Calculated properties

Within r2SCAN meta-GGA, Ga2Al3O8 [C2/m] (-2% biaxial strain in the (010) plane) (remark: without LO-TO splitting) is found to have a top zone-centre optical mode of 813 cm^-1.
Within PET-OMat-S (machine-learned potential), LaLi2NaP2 [No. 164] (remark: without LO-TO splitting) is found to have a top zone-centre optical mode of 387 cm^-1.
Within PET-OMat-S (machine-learned potential), MgRh5 [R32] (-1.2% biaxial strain in the (0001) plane) (remark: without LO-TO splitting) is found to have a top zone-centre optical mode of 310 cm^-1.
Within TASK, MgCsAs [No. 12] is found to have a calculated electronic band gap of 2.86 eV.
SiN2 [Pa-3] (-2.4% biaxial strain in the (001) plane) was studied in MACE-MPA-0 (machine-learned potential), where its volume per atom equals 7.2 Å³/atom.
Within r2SCAN meta-GGA, B2AsSb [No. 115] is found to have a single-crystal elastic constant C33 of 240.0 GPa, a single-crystal elastic constant C44 of 125.5 GPa, a Poisson's ratio (Voigt–Reuss–Hill average) of 0.152, a Vickers hardness H_V from an empirical formula of 16.35 GPa, a polycrystalline P-wave velocity of 6.800 km/s and a transverse elastic wave velocity in the polycrystal of 4.356 km/s.
Within MACE-MPA-0+D3(BJ) (machine-learned potential), B4As3N [No. 215] is found to have a volume per atom of 11.8 Å³/atom.
Au3Sr2Ge [No. 166] was studied in r2SCAN meta-GGA, where its N(E) within ~0.2 eV of E_F equals 0.388 states/eV per atom.
Y2CBr2 [R-3m] (+1.2% shear strain between [11-20] and [0001]) was studied in rVV10, where its lowest optical phonon frequency at Γ (imaginary shown as negative) equals 75.71 cm^-1.
Within SevenNet-0 (machine-learned potential), PdMoZrHf [No. 99] (remark: doubtful: it relaxed to a cell whose proportions differ from the given one's by over 8%; without LO-TO splitting) is found to have a top zone-centre optical mode of 169 cm^-1.
Ni3Mg2As [No. 166] was studied in optB88-vdW, where its E_form equals -0.38 eV/atom.
B3P2Sb [P-4m2] was studied in SCAN, where its calculated direct band gap equals 0.382 eV.